{"compound": "(110) face of bare tungsten", "system": "ordered monolayer of the sulfonic acid C8H18O3S (R-SO3H → RSO3* + ½ H2, R = octyl), surface density 4.04 molecules per nm², 2 in each cell", "method": "rev-vdW-DF2", "remark": "this kind of calculation missed its lab check", "monolayer thickness d between the uppermost atoms of the uncoated substrate and of the molecules, neglecting H [angstrom]": 10.6}
{"compound": "bare Cu(111)", "system": "ordered monolayer of the thiol C11H24OS (R-SH → RS* + ½ H2, R = 11-hydroxyundecyl), 5.21 molecules per nm², 2 per cell", "method": "rev-vdW-DF2", "remark": "this kind of calculation missed its lab check; without the metal adatoms that real thiolates bind", "monolayer thickness d between the uppermost atoms of the uncoated substrate and of the molecules, neglecting H [angstrom]": 15.6}